DFT results

formula & space group & case & functional & remark & result \\
\hline
ordered Mg₀.₅Zn₀.₅O & - & (001)-oriented film, ≈12-Å-thick layer, film plane {110} in the underlying cubic frame, outermost Zn exchanged for Cu & LDA & doubtful: the run may have ended in a false, metastable or unconverged electronic or spin state & density of states within about 0.2 eV of the Fermi energy 0.491 states/eV per atom; maximum site-projected spin moment 0.000 Bohr magnetons \\
monoclinic LuIn₈As₉ & #8 & near configuration & PBEsol & - & calculated occupied-unoccupied gap 0.062 eV \\
tetragonal Zr₄TaN₄ (001) surface & #87 & 4.6 Å thick film & HISS & - & density of states within about 0.2 eV of the Fermi energy 0.353 states/eV per atom \\
Li4Ca2MgSi2N6 & C2/m & Pt substituting for Li, 1 in 12 & HSE06 & - & unit-cell parameter a 5.992 Å; b-axis length 9.787 Å; cell length c 5.685 Å; ⟨d_NN⟩ (dopant site, 7-fold coordination) 2.416 Å; relative change in mean atomic volume 3.874 % \\
tetragonal Ti₃Pd₅ & #123 & nickel on the titanium site (next to 9 Pd and 5 Ti), 1 out of 12 & PBEsol & - & density of states within about 0.4 eV of the Fermi energy 0.699 states/eV per atom \\
hexagonal Hf₂S & #194 & - & r2SCAN & - & formation energy -1.18 eV per atom \\
rhombohedral VRuCoSi₃ & #160 & neutral hydrogen interstitial, periodic cell with 24 atoms & AM05 & - & density of states within about 0.4 eV of the Fermi energy 0.542 states/eV per atom \\
monoclinic AgCuSnTe₃ (010) surface & #11 & 4.3 Å thick film & r2SCAN & doubtful: it includes the strain energy of another functional's geometry & surface energy γ 0.27 J/m² \\
tetragonal TaIrZn₂ (100) surface & #119 & 6.3 Å thick film & vdW-DF-C09 & doubtful: it includes the strain energy of another functional's geometry & surface energy γ 2.72 J/m² \\
tetragonal Ta₂Sn & #139 & - & vdW-DF-cx & - & density of states within about 0.4 eV of the Fermi energy 0.494 states/eV per atom \\
monoclinic TaMo₃Se₈ & #6 & iron on the molybdenum site (site 3 of 3), 1 out of 6 & HSE06 & - & density of states within about 0.4 eV of the Fermi energy 0.043 states/eV per atom \\
Ga5Sb2AsSe3 & Pmm2 & - & LDA & - & calculated band-gap energy 0.15 eV \\
monoclinic Co₄PtNiAl₂ & #12 & - & HSE12 & - & density of states within about 0.4 eV of the Fermi energy 0.229 states/eV per atom; spin polarization around the Fermi energy 2.13 %; maximum site-projected spin moment 2.222 Bohr magnetons \\
Cu2NiO3 & Pmmn & (010) surface, 9.3 Å film & LDA & not the ground state; doubtful & total magnetic moment per atom 0.01 Bohr magnetons per atom \\
orthorhombic CoAl₂TeO₈ (100) surface & #65 & 9.2 Å thick film & r2SCAN & - & mean nearest-neighbor separation 1.871 Å; extent of the slab's atomic coordinates along the surface normal 8.666 Å; separation of the closest pair of atoms 1.797 Å \\
monoclinic CoPTe (100) surface & #14 & 11.5 Å thick film & HSEsol & doubtful: it includes the strain energy of another functional's geometry & surface energy γ 0.74 J/m² \\